With r²SCAN, we obtain for GaFeMn [No. 123] (elements: metals) a lowest E_f (antisite pair) of 0.20 eV.
With r²SCAN, we obtain for GaCo₂Fe₈ [No. 12] (elements: metals) a lowest E_f (antisite pair) of -0.04 eV.
Calculations on AlMn₅ [No. 65] with r²SCAN yield a lowest E_f (antisite pair) of 0.35 eV.
With r²SCAN, we obtain for TaMn2B4 [Immm] a lowest E_f (antisite pair) of 1.84 eV.